Simulation summary

PBEsol run on TiVO4 (Pmma) finished: net spin moment = 0.16 μ_B/atom
PBEsol run on YZrGe (P4/nmm), (100) surface, 12.4 Å film finished: electron work function = 3.46 eV
HSE06+D3 run on HBiSe2O6 (Cc), freestanding sheet, 2 layers (remark: doubtful) finished: ionization potential = 6.68 eV
optB86b-vdW run on Bi2S2Te (R-3m), freestanding sheet, 1 layer finished: ionization potential = 6.30 eV
r2SCAN run on (100)-oriented SrAl2Te4 surface (P4/nbm), 12.3 Å film finished: electron affinity = 3.61 eV
PBEsol+SOC run on ScFeC2 (P4/nmm) finished: computed energy band gap = 0.00 eV
r2SCAN+rVV10 run on Zr7TaHg8 (Fmmm), close pair (remark: doubtful: it includes the strain energy of another functional's geometry) finished: defect pairing energy (negative when pairing is favourable) = -0.050 eV
HSE06 run on (010)-oriented HfPdSi surface (P2_1/m), 3.9 Å film finished: electron affinity = 4.24 eV
rVV10 run on W2TiMoTe8 (P-6m2), neutral W vacancy, 36-atom cell finished: DOS near EF (about ±0.4 eV) = 0.572 states/eV per atom
PBEsol run on Ti5TaCo6, thin film exposing the (010) face, about 12 Å thick ({110} on the underlying cubic axes) finished: DOS near EF (about ±0.2 eV) = 0.970 states/eV per atom, spin polarisation in the vicinity of the Fermi level = 16.20 %, largest local spin magnetic moment μ_spin = 0.740 μB
r2SCAN run on TiCoPdGa (F-43m), Hg-for-Ga substitution, 1 in 8 (remark: doubtful: the cells may be in different spin or electronic states, so their differences needn't come from the stated change) finished: net spin magnetisation per cell = 14.31 μB
HSE06 run on Pd12CuSn3 (P4/mmm), Ga-for-Sn substitution (site 1 of 2), 1 in 6 finished: energy of substitution = 0.32 eV
PBEsol+D3(BJ) run on cadmium diarsenide (CdAs2) (Pna2_1), (100)-oriented surface, 10.3 Å film (remark: doubtful: it includes the strain energy of another functional's geometry) finished: surface energy per unit area = 0.55 J/m^2
r2SCAN run on Hf2Zr2NbS10 (P-3m1), neutral S antisite on the Zr site, 45-atom cell, from the pure elements (remark: doubtful: it includes the strain energy of another functional's geometry) finished: formation energy E_f = 7.08 eV
HSE06 run on BaCaMg (C2/m), Zn-for-Mg substitution, 1 in 12 (remark: doubtful: the average over energy may be far from the value at the Fermi level itself, and can even change the other way) finished: DOS near EF (about ±0.4 eV) = 0.988 states/eV per atom
PBEsol run on AgBS2, thin film exposing the (100) face, about 13 Å thick (on the ordered crystal's own axes), with Se for the outermost S finished: ionization potential = 5.54 eV